First-principles data

Task: estimate the optB88-vdW//rev-vdW-DF2 result for SiH2I2* → SiHI2* + H*, Co/Si-terminated CoSi(100), 1.3 iPr-amd nm⁻² precoverage (1.56 nm² cell, iPr-amd: N,N'-diisopropylacetamidinate) (remark: the same calculation in rev-vdW-DF2 missed its lab check on clean surfaces' barriers; a bond is so stretched that an adsorbate may be little more than its pieces).
Answer: reverse activation barrier from the separately adsorbed products 0.70 eV

Task: estimate the binary-encounter-Bethe (BEB) theory on G0W0 levels//ωB97X-D3(BJ) result for gaseous InH (name: indium monohydride) (remark: not checked against measurements).
Answer: total electron-impact ionization cross section at 8 eV 0.00661 Å², total electron-impact ionization cross section at 10 eV 0.674 Å², total electron-impact ionization cross section at 12 eV 1.28 Å², total electron-impact ionization cross section at 15 eV 2.20 Å², total electron-impact ionization cross section at 20 eV 3.34 Å² and total electron-impact ionization cross section at 30 eV 4.57 Å²

Q: What does r²SCAN give for an In atom (with a share of the trapped electrons; neighbours O at 2.12, 2.19 and 2.29 Å; nearest metal Zn at 2.90 Å; 3.8 Å from the defect) at interstitial H (charge -1; as a hydroxyl; nearest metals Zn at 2.3 Å, Zn at 2.5 Å, In at 2.8 Å, Zn at 3.3 Å and In at 3.3 Å) in a-InZnO (In:Zn = 1:1) (remark: not checked against measurements; a learned potential made the glass; it may ionize in a larger cell; metals trap two of the electrons, and in HSE06 such forms are almost never as stable as charge +1; without the cell's charged background, about 0.2 eV higher per unit of positive charge; with the core hole its sign may differ)?
A: The initial-state In 1s binding-energy shift (relative to its element's mean in the defect-free film) is 0.20 eV and the initial-state In 1s binding-energy shift (relative to the same atom without the defect) is -0.24 eV.

Task: estimate the r²SCAN+rVV10 result for the band of the Si-O stretch of OH bonded to Si (mixed with the motion of the slab's own bonds; 2 modes per cell) at the reacting site after the step O-HfI3* + H2O → O-HfI2(OH)* + HI (earlier: HfI4 binds at O-H and loses I as HI) on α-cristobalite SiO2(101) with 4.9 single silanols per nm² (1.6 nm² cell) (remark: such values missed their lab check in r2SCAN+rVV10; the product may have lower forms).
Answer: harmonic wavenumber of the band's lowest mode 961 cm-1, harmonic wavenumber of the band's highest mode 985 cm-1, harmonic wavenumber (as seen by a field normal to the surface) 967 cm-1 and harmonic wavenumber (as seen by a field parallel to the surface) 980 cm-1

Task: estimate the PBEsol on r²SCAN+rVV10 geometries result for perovskite SrTiO3 with 4 Ba for Sr in 8 formula units (one quasi-random cell, (110) film at 0% biaxial strain, space group Cc, pseudocubic axes a ≤ b) (remark: this method missed its lab check; for one orientation of the dopants).
Answer: optical permittivity along a 6.09, optical permittivity along b 6.09 and optical permittivity along c 6.09

Q: What does HSE06 on r²SCAN+rVV10 geometries give for AlInS3 monolayer, α-In2Se3 structure, sulfur-aluminum-sulfur-indium-sulfur from the bottom (relaxed from a polar start, fourfold metal below and sixfold above) (remark: not checked against measurements; another form is lower than the polar one)?
A: The calculated band gap is 2.51 eV.

Task: estimate the rev-vdW-DF2 result for the conversion of surface-bound N2H4 to surface-bound NH2NH and one H adatom on Ir(111) with acac preadsorbed at an areal density of 3.1 nm⁻² (1.61 nm² cell, acac: acetylacetonate) (remark: not checked against measurements; the layer rearranges into a higher form than its reference, and a lower one may exist; the layer rearranges into a lower form than its reference; the layer has a lower arrangement that the search missed; the search may have missed a lower arrangement of the layer).
Answer: reaction energy (each species adsorbed separately) 0.40 eV

Task: estimate the HSE06 on r²SCAN geometries result for an In atom (bonded to 5 O and 1 H; to 5 O without the defect; 2.02 Å from the defect) at interstitial H (charge -1; as H on metal; nearest metals In at 1.9 Å, In at 2.0 Å, Zn at 2.9 Å, In at 3.1 Å and In at 3.1 Å) in amorphous In-Zn oxide (In:Zn = 2:1) (remark: such values missed their lab check, which had only other elements; a learned potential made the glass; usually not the lowest form at this charge).
Answer: quadrupole coupling C_Q of ¹¹⁵In 109 MHz